DFT results

Task: estimate the r²SCAN result for Ca$_{2}$Ga$_{2}$GeO$_{7}$ [P2$_{1}$, #4].
Answer: electron Frohlich coupling 2.92, electron polaron binding 136 meV, electron polaron mass 0.74 m_e, hole Frohlich coupling 10.7 and mean longitudinal polar phonon 45 meV

Q: What does r²SCAN give for MgZr(SO$_{4}$)$_{3}$ [R3c, #161]?
A: The powder d is 1.01 pm/V, the largest d with pump and harmonic polarised alike is 1.39 pm/V and the Miller ratio is 0.273 pm/V.